Simulation summary

compound & symmetry & system & theory & remark & surface energy [J/m2] \\
\hline
(010) In$_{2}$MnNiO$_{6}$ surface & P2$_{1}$/c & 5.3 Å film & PBEsol & - & 1.34 \\
(11$\bar{2}$0) MgPt$_{2}$Zn$_{2}$Ga$_{2}$ surface & R$\bar{3}$m & 8.6 Å film & BEEF-vdW & doubtful: it includes the strain energy of another functional's geometry & 0.95 \\
Rh2Pd3 & R-3m & (10-11) surface, 9.4 Å film & optB88-vdW & doubtful: it includes the strain energy of another functional's geometry & 2.10 \\
(11$\bar{2}$0) PdNiAuIn$_{2}$ surface & P3m1 & 6.6 Å film & PBEsol & - & 1.03 \\
(11$\bar{2}$0) KPtF$_{6}$ surface & R$\bar{3}$m & 3.8 Å film & PBEsol & - & 0.08 \\
(100) CaMnFeGe$_{2}$ surface & I$\bar{4}$m2 & 7.7 Å film & PET-OMat-S (machine-learned potential) & - & 1.27 \\
(11$\bar{2}$0) ordered Zr$_{0.5}$Ti$_{0.5}$As surface & P6$_{3}$mc & 5.5 Å film & r²SCAN & - & 1.49 \\
(11$\bar{2}$0) MgCd$_{3}$SeTe$_{3}$ surface & P3m1 & 6.8 Å film & PBEsol & - & 0.28 \\
(001) KAsF$_{6}$ surface & C2/m & 12.6 Å film & HSE06 & - & 0.05 \\
CeOs2Si2 & I4/mmm & (100) surface, 6.2 Å film & r²SCAN & - & 2.48 \\
(100) RuAsSe surface & P2$_{1}$/c & 11.2 Å film & HSE06 & doubtful: it includes the strain energy of another functional's geometry & 1.17 \\
ZrMn2P2 & I4/mmm & (100) surface, 5.7 Å film & PBEsol & - & 2.67 \\
(010) Bi$_{2}$Te$_{2}$Se surface & P2$_{1}$/m & 4.3 Å film & HSE12s & doubtful: it includes the strain energy of another functional's geometry & 0.14 \\
(100) KNaSmTaO$_{5}$ surface & P4/nmm & 8.5 Å film & r²SCAN & - & 0.78 \\
(100) In$_{2}$Te surface & Cmcm & 6.5 Å film & MACE-MPA-0 (machine-learned potential) & - & 0.24 \\
(110) Hf$_{3}$MnN surface & Cmcm & 6.2 Å film & r²SCAN & doubtful & 1.83 \\